compound & symmetry & system & theory & distance between B and its nearest neighbor O in the +3 charge state [Å] & distance between B and its nearest neighbor O in the +2 charge state [Å] & distance between B and its nearest neighbor O in the +1 charge state [Å] \\
\hline
monoclinic WO$_3$ (tungstic oxide) & No. 14 & interstitial B & DD-RSH-CAM & 1.35 & 1.35 & 1.35 \\